With RPBE on rescaled rev-vdW-DF2 geometries, we obtain for H in place of one Co atom 3.8 Å below the Co/Si-terminated CoSi2(110) surface (H sits at the side of the vacancy, whose formation is included) (remark: the same calculation in rev-vdW-DF2 missed its lab check on pure metals) a replacement energy of Co by H, with ½ H2(g) as the H source and ferromagnetic solid Co as the Co reservoir of 2.49 eV. Calculations on Al(CH3CH(CH2)CH3)3 adsorbed on Al-terminated θ-CuAl2(001) precovered with 1.1 iPr-amd per nm² (1.83 nm² cell, iPr-amd: N,N'-diisopropylacetamidinate) with rev-vdW-DF2 (remark: an adsorbed state may be short-lived) yield a total net Bader charge summed over the adsorbate atoms of -0.22 e, a work function shift upon adsorption of 0.36 eV and a highest harmonic vibrational frequency of the adsorbate of 3022 cm-1. With r2SCAN+rVV10, we obtain for a free-standing HfO2 slab (parent phase: antipolar orthorhombic Pbca, orientation: (010), cation layers: 6) (indexed on a 10.0 × 5.2 × 5.0 Å cell, with 5 H2O taken up on each face per 50 Å² cell) (remark: not checked against measurements; the bare film is only metastable; some molecules are loosely bound and turn easily; sensitive to the arrangement of H) an ionisation energy change ΔIE from the bare film (bulk band-edge reference, two-face average) of -3.34 eV. Calculations on the ligand transfer F* + Si(CH3)3(NMe2) → NMe2* + SiF(CH3)3, which hands NMe2 to the added Al atom (originally bonded to 5 F) on (01-12) face of α-AlF3 after addition of one AlF3 formula unit (1.92 nm² cell) with RPBE//r2SCAN+rVV10 (remark: not checked against measurements; the product has a lower form) yield a reaction energy from the separated reactants to the separated products of 0.54 eV and an energy of the desorbed gaseous product relative to its adsorbed state of 0.33 eV. With r2SCAN, we obtain for an O atom (bonded to 1 Ga and 3 Zn; 3.35 Å from the defect) at interstitial H (charge -1; as a hydroxyl; nearest metals Zn at 2.3 Å, Zn at 2.4 Å, Zn at 2.6 Å, Zn at 2.7 Å and Ga at 3.0 Å) in non-crystalline Ga-Zn oxide of metal composition Ga:Zn = 1:2 (remark: such values missed their lab check; a learned potential made the glass; metals trap two of the electrons, and in HSE06 such forms are almost never as stable as charge +1; includes a lasting rearrangement of the glass; the sign means little, as η is near 1) a ¹⁷O QCC (C_Q) of 3.04 MHz and an EFG tensor asymmetry of 0.93. Calculations on the reaction N-H* + SiH3Me → N-SiH2Me* + H2 (first ligand exchange) on β-Si3N4(0001) terminated with 6.0 NH2 and 6.0 NH groups per nm² (1.50 nm² cell) with HSE06-D3(BJ)//r2SCAN+rVV10 with a ωB97M-V cluster correction (remark: r2SCAN+rVV10 missed its lab check on barriers) yield a forward barrier from the adsorbed state of 1.55 eV, an ETS relative to the separated reactants of 1.22 eV, a reverse barrier height measured from the adsorbed product state of 2.00 eV and an effective activation barrier E_eff (maximum height of any state above any preceding state, desorption included) of 1.55 eV. Calculations on C at an interstitial site near the interface between (1-100)-oriented 4H-SiC and its SiO2 overlayer (0.6 Å into the amorphous SiO2 from interface 2, bonded to 1 O + 1 Si at charge +2, bonded to 3 Si at charge -2) with r2SCAN (remark: one site in one model; one charge is only metastable; the same calculation in HSE06 missed its lab check) yield a thermodynamic charge-state transition energy (+2/+1) measured from the valence band top of 4H-SiC of -0.78 eV. With HSE06, we obtain for Ca on Sn's site in rutile SnO2 (P42/mnm) (in its lowest form at each charge) (remark: not checked against measurements) a trap level Et − Ev (-/2-) of 1.15 eV, a shift per unit pressure of the (-1/-2) defect level measured from the valence band edge, ET − EV of -1 meV/GPa and a pressure coefficient of the (-1/-2) transition level relative to the conduction band, as depth below the CBM of 56 meV/GPa.